[r2SCAN] amorphous oxide with a metal composition of In:Ga:Zn = 4:1:1, O atom (bonded to 3 In and 1 Ga at 1.93 to 2.30 Å), defect-free quenched configuration #1 (remark: such values missed their lab check; a learned potential made the glass; the sign means little, as η is near 1): ¹⁷O quadrupolar coupling constant C_Q = -1.62 MHz, ηQ = 1
[HSE06] diamond cubic silicon in Fd3̄m, #227, point defect W_Si, Δμi = 0 for all elements, relative to the elemental phases (remark: a hybrid suits this metal reservoir poorly; not checked against measurements): defect formation energy at mid-gap = 3.84 eV, lowest-formation-energy charge state at midgap = 0.00 e, E_f(q = 0, EF = E_VBM) = 3.84 eV, E_f(q = -1, EF = E_VBM) = 4.92 eV
[HSE06 (relaxed in HSE06)] V_O in a-In-Ga-Zn-O (In:Ga:Zn = 5:1:6), EF at the CBM, referenced to ½O₂ (remark: a learned potential made the glass; not checked against measurements): spread (σ) between samples of the formation energy at the lowest-energy site, charge state +2 = 0.35 eV, spread (σ) between samples of the formation energy at the lowest-energy site, charge state 0 = 0.20 eV
[HSE06] sinoite (disilicon dinitride oxide), point defect Cu_Si, charge -2, spin 1/2, about C1 symmetry, nucleus: Si with 1 O at 1.64 Å and 3 N at 1.65 to 1.74 Å, 2.93 Å from the atom with the most spin: local spin population from Voronoi analysis = 0.003 electrons, atomic d spin population ρd (PAW sphere) = 0.002 electrons